Simulation summary

compound; symmetry; system; theory; remark; result
SnClBr; Pnma; neutral Br vacancy, 24-atom cell, from the pure elements; rVV10; -; formation energy 3.09 eV
AlB2P2As(1 0 0) surface; I-4m2, no. 119; thickness t = 6.9 Å; HSE12; doubtful: it includes the strain energy of another functional's geometry; surface energy 1.25 J/m²
CuNaRbP; P2_1/m, no. 11; -; DFT-PBEsol; -; volume 25.2 Å³ per atom
V11Fe; C2/m; neutral V vacancy (site 1 of 5), 24-atom cell, Fe-rich; DFT-r2SCAN; -; formation energy 2.44 eV
HMgOF; Pmn21; -; DFT (LDA); doubtful; hole mass (harmonic mean over directions) 2.173 m_e
Sn3Ge3Si; Imm2; neutral Si interstitial, 28-atom cell; DFT-HSE06; -; density of states within about 0.4 eV of the Fermi level 0.141 states/eV per atom
RbKAuP; Amm2; Ge substituting for P (6-fold site), 1 in 8; DFT (LDA); doubtful: the moment doesn't fit the electron count, so bands are partly filled on this k-mesh; "net spin moment of the cell 0.770 μB; largest spin moment on one atom 0.301 μB"
Au4Nb(0 0 1) surface; I4/mmm, no. 139; thickness t = 10.2 Å; PBEsol+DMFT; -; "largest lasting moment of a d shell in the paramagnet 0.113 μB; largest instantaneous moment of a d shell 1.764 μB; mass enhancement of the quasiparticles 1.087"
Ba2HfSe4; I4/mmm; -; BEEF-vdW; -; hole mass (harmonic mean over directions) 0.772 m_e
TiHf3S2Se6; P3m1, no. 156; Sb atom occupying a Se lattice site (site 4 of 6), substitution level 1/18; optB88-vdW; -; calculated gap between filled and empty levels 0.000 eV
Zn5SSe2Te2; Cm, no. 8; neutral Zn vacancy (next to 1 S and 3 Se), periodic cell with 30 atoms; DFT-HSE06; -; "calculated widest gap near the Fermi level 2.161 eV; calculated gap between filled and empty levels 0.000 eV"
ScInTe3; Cc; -; DFT-HSE06; -; "calculated widest gap near the Fermi level 1.163 eV; calculated gap between filled and empty levels 1.163 eV"